Computed values

When the reaction Si-O + HF → Si-F + H-O of one molecule with one Si-O bond in amorphous organosilica (SiCOH) with a quarter of its siloxane linkages replaced by Si-CH₂-Si (represented by Si₃₂C₁₆O₄₈H₃₂) (at the transition state for one 1.63 Å bond selected for low TS energy, attacked Si coordinated to 3 O and 1 C, leaving O to 2 Si at 138° to that bond) is calculated with r²SCAN+rVV10 (remark: the glass is a bond-switching model; the highest of 2 saddles), the imaginary-mode wavenumber with the rest of the host held rigid is 353 cm⁻¹, the distance between the attacked Si and the leaving O is 1.78 Å, the distance between the attacked Si and the F of the molecule is 2.00 Å, the separation between the incoming molecule's F and the transferred H is 1.27 Å and the r(leaving O···transferred H) is 1.11 Å.

We ran HSE06 hybrid DFT on a Cd atom occupying an Al lattice site (Cd_{Al}) in AlAs (aluminum arsenide) (remark: may be too deep; a less sure level; not checked against measurements) and found that its (0/-) acceptor level above the valence band is 0.46 eV and its (0/-) acceptor level below the conduction band is 1.63 eV.

When HF-adsorbed Ge(100) (θ = 1.6 HF/nm², clean starting surface: p(2×2), buckled dimers) (periodic surface cell, 1.28 nm² in area) is calculated with RPBE//r²SCAN+rVV10 (remark: r2SCAN+rVV10 missed its lab check on level shifts), the change in vacuum level on surface modification, aligned to the potential in the slab interior is 0.56 eV.

We ran r²SCAN+rVV10 on rev-vdW-DF2 geometries on an ordered monolayer of the thiol C6H6S (R-SH → RS* + ½ H2, R = phenyl) on adsorbate-free Cu(111) surface (packing density 3.64 molecules/nm², 1 per supercell) (remark: not checked against measurements; without the metal adatoms that real thiolates bind) and found that its reaction energy per molecule relative to the uncoated surface and gas-phase molecules (negative = favorable) is -1.66 eV.

We ran r²SCAN-D4/SMD//B3LYP-D4 on the aqueous cleavage of the Si-C bond of SiF-CH2 at a corner of the cage Si4(CH2)6, whose other corners bear H (a cluster model of SiC) by OH⁻ (3 further explicit waters, etchant at 1 mol/L, associative path) (remark: this method missed its lab check) and found that its ΔG‡ at 25 °C (maximum rise in G from the reactants or any prior minimum) is 116.3 kJ mol⁻¹ and its log₁₀(k_TST/s⁻¹) per bond (25 °C, [etchant] = 1 M) is -7.6.

When NiAs-type rhodium monotelluride is calculated with RPBE + Boltzmann transport with electron-phonon scattering (remark: the same calculation in r2SCAN missed its lab check), the ρ_ph along the a axis at 295 K is 26.5 micro-ohm cm, the electron-phonon resistivity at 295 K along [001] is 23.5 micro-ohm cm, the phonon-limited electrical resistivity at 295 K from the direction-averaged conductivity is 25.4 micro-ohm cm and the electron mean free path λ at 295 K, from the ρλ product and the phonon-limited resistivity is 4.00 nm.

We ran harmonic transition-state theory on RPBE//rev-vdW-DF2 on the reaction Mo(NH2)Br4* → Mo(HBr)(NH)Br3* on Mo/N-terminated β-Mo2N(001) and found that its log10 of the forward rate constant in s⁻¹ at 200 °C is -3.0, its log10 of the forward rate constant in s⁻¹ at 300 °C is -0.1, its log10 of the forward rate constant in s⁻¹ at 400 °C is 2.0 and its log10(k_rev/s⁻¹) at 300 °C is 10.0.

We ran RPBE on rescaled rev-vdW-DF2 geometries on Cu in place of one Al atom 2.5 Å below the Al/Sc-terminated Al3Sc(111) surface (remark: the same calculation in rev-vdW-DF2 missed its lab check on pure metals) and found that its E_sub (Cu replacing Al, solid Cu and Al as references) is 0.42 eV and its segregation energy E_seg with respect to the same type of site at a depth of 4.9 Å (negative if this site is favoured) is 0.17 eV.

We ran r²SCAN+rVV10 with PBEsol's Born charges and ε∞ on TiO₂ with a rutile-type crystal structure (single-domain I4̄ phase at 0 K, (001) thin film with +2% in-plane biaxial strain, axes as in undistorted rutile, a ≤ b, strain held fixed) (remark: this method missed its lab check; its symmetry isn't settled; undoped rutile TiO2 comes out much too soft) and found that its average total (electronic + ionic) dielectric constant is 194, its out-of-plane static dielectric constant is 280, its ε_a(0) is 151, its static ε_r along b is 151 and its c-axis static dielectric constant is 280.

When gaseous MoO2(OMe)⁺ (singlet, cation of: methoxodioxomolybdenum) is calculated with ωB97X-D3(BJ), the Hirshfeld charge on Mo is 1.35 e, the Hirshfeld partial charge of each terminal O ligand at the Mo center is -0.22 e and the charge on the MeO ligand from Hirshfeld population analysis is 0.09 e.

When the reaction Ni(CH2CHCH2)Cp(g) + 2 SiH4(g) → NiSi2(s) + CpH(g) + CH3CHCH2(g) + 3 H2(g) is calculated with optB88-vdW//rev-vdW-DF2 (remark: this method missed its lab check, putting depositions too far uphill), the electronic energy of reaction is -2.14 eV, the Gibbs free energy of reaction at 200 °C and 1 bar partial pressure of each gas is -3.22 eV, the Gibbs free energy of reaction at 300 °C and 1 bar partial pressure of each gas is -3.45 eV and the Gibbs free energy of reaction at 400 °C and 1 bar partial pressure of each gas is -3.68 eV.

We ran LAK + Boltzmann transport with a constant relaxation time on B2 AuLu [Pm3̄m, No. 221] (after r2SCAN structural relaxation) (remark: the same calculation in r2SCAN missed its lab check on Hall coefficients for a constant mean free path) and found that its ordinary R_H at 295 K (low-field limit, negative if electron-like) is 0.746 ×10⁻¹⁰ m³/C.

When a single Ru adatom on Ru(0001) with Ni in a quarter of its top layer is calculated with DFT (PBEsol) (remark: the same calculation in r2SCAN+rVV10 missed its lab check on metal adatoms; the added element's arrangement is assumed), the E_ad, free-atom reference (negative for exothermic adsorption) is -6.424 eV.

We ran HSE06 hybrid DFT on the Ga vacancy complexed with the As vacancy (V_{Ga}–V_{As}) in GaAs (gallium arsenide) (ground-state structure at each charge state q) and found that its ε(+1/0) − E_VBM at ΔV/V = -1.5% (hydrostatic) is 0.086 eV, its ε(+1/0) − E_VBM at ΔV/V = +1.5% (hydrostatic) is 0.134 eV, its charge transition level ε(+1/0) relative to the VBM at -2% biaxial strain in the (001) plane, most favorable defect orientation is 0.088 eV, its charge transition level ε(+1/0) relative to the VBM at +2% biaxial strain in the (001) plane, most favorable defect orientation is 0.061 eV, its (+1/0) charge transition level above the VBM at -1% strain under uniaxial stress along [110], most favorable defect orientation is 0.056 eV and its (+1/0) charge transition level above the VBM at +1% strain under uniaxial stress along [110], most favorable defect orientation is 0.105 eV.

We ran r2SCAN meta-GGA on interstitial N complexed with interstitial C (Nᵢ–Cᵢ) in Si (silicon) (charge -1, Cs symmetry, local vibrational mode: the highest of 6, mainly a stretch of Si-C) and found that its harmonic vibrational frequency is 1157 cm⁻¹, its harmonic vibrational frequency (64-site supercell, single k-point) is 1160 cm⁻¹, its harmonic frequency ω with nitrogen-15 substituted for the defect's nitrogen-14 atom is 1154 cm⁻¹, its vibrational frequency in the harmonic approximation with the defect's C labelled as ¹³C rather than ¹²C is 1123 cm⁻¹ and its harmonic LVM frequency ω with one ³⁰Si instead of ²⁸Si at a distance of 1.77 Å from the defect C atom is 1155 cm⁻¹.

When an H atom (of a hydroxyl; nearest O at 0.973 and 2.01 Å; its O has Ga at 1.98 Å (which has 5 O), Ga at 2.24 Å (5 O), In at 2.27 Å (6 O)) at interstitial H (charge -1; as a hydroxyl; nearest metals Ga at 2.5 Å, In at 2.5 Å, Ga at 2.5 Å, Ga at 2.8 Å and In at 2.9 Å) in amorphous In-Ga oxide (In:Ga = 1:5) is calculated with LAK on r²SCAN geometries (remark: such values missed their lab check, which had only other elements; a learned potential made the glass; metals trap two of the electrons, and in HSE06 such forms are almost never as stable as charge +1), the electric quadrupole coupling constant C_Q of the ²H nucleus is 0.267 MHz and the quadrupolar asymmetry parameter η_Q is 0.04.

We ran optB88-vdW//r²SCAN+rVV10 on the reaction [C2H3O2]* + RuCpEt(CO)2 → [C2H3O2]Ru(C5H5)Et(CO)* + CO (RuCpEt(CO)2 = dicarbonyl(cyclopentadienyl)(ethyl)ruthenium) at a full inhibitor layer of acetic acid (bound by AcOH + OH* → C2H3O2* + H2O; 0.7 per nm²) on methylated amorphous SiO2 (a model of SiOCH), with 2.8 Si-CH3 and 1.4 OH per nm² (1.45 nm² cell) (remark: not checked against measurements; an unconfirmed saddle; one patch of a glass that a learned potential made; the slab may have a lower form) and found that its energy of the transition state with respect to the separated reactants is 1.67 eV and its activation energy from the adsorbed state is 2.42 eV.

We ran G0W0@r²SCAN + r²SCAN relaxation energies on a B atom occupying a W lattice site (B_{W}) in WO₃ (tungsten trioxide) [P2₁/c, No. 14] (remark: the host's gap is unsure; the carriers probably lie mostly on the host's atoms; a doubtful quasiparticle; not converged with the cell's size; not checked against measurements) and found that its (3+/2+) triple donor level above the valence band is 0.17 eV.

We ran r2SCAN meta-GGA on interstitial K in a-Si:H with 10 at.% H (E_F = (E_VBM + E_CBM)/2) (remark: not checked against measurements; a learned potential made the glass) and found that its preferred charge state is 1 e.

We ran HSE06 hybrid DFT on near-interfacial V_O defect containing 2 added H atoms, a-HfO₂ on a-In₃GaZn₂O₈ (depth in a-HfO₂ = 0.1 Å, relative to interface 1) (remark: one site in one model; a lower structure may be missing; the passivant doesn't stay bonded at the defect; a nearby site is lower; a lower state of another sort isn't counted; not checked against measurements) and found that its binding energy relative to 2 separated H interstitials 5.6 Å deep in amorphous HfO₂ (positive for binding), with the Fermi level at the a-In₃GaZn₂O₈ VBM is 0.28 eV, its binding energy (positive if bound) relative to 2 separate atoms of interstitial H 5.6 Å into the amorphous HfO₂, Fermi level at mid-gap of amorphous In₃GaZn₂O₈ is 0.28 eV and its E_B (bound if positive) relative to 2 separate interstitial H atoms at 5.6 Å in a-HfO₂, for E_F = E_CBM(a-In₃GaZn₂O₈) is 0.28 eV.

We ran DFT (PBEsol) on a native Al interstitial (Alᵢ) in AlOs [Pm3̄m, No. 221] (remark: the same calculation in r2SCAN missed its lab check on diffusion in compounds; a lower path may exist) and found that its barrier height for migration is 0.35 eV and its diffusion activation energy Q, E_f + E_m, stoichiometric composition at 300 °C is 6.23 eV.

When an O atom (bonded to 1 In, 2 Ga and 1 Zn at 1.82 to 2.40 Å) in amorphous InGaZnO4 (cooled at 3 K/ps) (defect-free, quenched sample 2) is calculated with HSE06 on r²SCAN geometries (remark: such values missed their lab check; a learned potential made the glass), the ¹⁷O quadrupolar coupling constant C_Q is 3.70 MHz.

When the Si-terminated PtSi(011) surface with one Si atom at 3.1 Å depth replaced by N (shortest axis b, longest axis c, nitrogen relaxes out of the lattice site) is calculated with RPBE on rescaled rev-vdW-DF2 geometries (remark: the same calculation in rev-vdW-DF2 missed its lab check on pure metals; a host atom moved far off its site; metastable, as the impurity lies lower away from the site; reference state: a whole plane shifted sideways, so it may depend on the slab's size), the segregation energy E_seg with respect to the same type of site at a depth of 5.1 Å (negative if this site is favoured) is -0.12 eV.

When interstitial Ti in 2H-WSe2 [P63/mmc] is calculated with HSE06 hybrid DFT (remark: a lower state may be missing; a less sure level; less sure for a partly filled d or f shell; this method missed its lab check), the (2+/+) double donor level above the valence band is 1.09 eV and the (2+/+) double donor level below the conduction band is 0.43 eV.